{"compound": "CaSnTe2", "space_group": "R-3m", "method": "DFT (PBEsol)", "volume per atom [Å³/atom]": 31.7}
{"compound": "VMo2CrO6", "space_group": "R3", "system": "at a pressure of 8 GPa", "method": "HSE06 hybrid DFT", "volume per atom [Å³/atom]": 9.3}
{"compound": "KSnH", "space_group": "P21/m", "method": "DFT (PBEsol)", "volume per atom [Å³/atom]": 26.3}
{"compound": "SnTeS4", "space_group": "P2/m", "method": "r²SCAN+rVV10+SOC", "volume per atom [Å³/atom]": 24.0}
{"compound": "ordered SrInP0.5As0.5", "space_group": "P-6m2", "method": "DFT (PBEsol)", "volume per atom [Å³/atom]": 27.5}
{"compound": "ScTi2Al4", "space_group": "I4/mmm", "method": "r²SCAN+rVV10", "volume per atom [Å³/atom]": 17.4}
{"compound": "MoSiGe", "space_group": "P3212", "method": "r²SCAN+rVV10", "volume per atom [Å³/atom]": 14.1}
{"compound": "Sc2GeTe", "space_group": "P63/mmc", "method": "r²SCAN+SOC", "volume per atom [Å³/atom]": 23.4}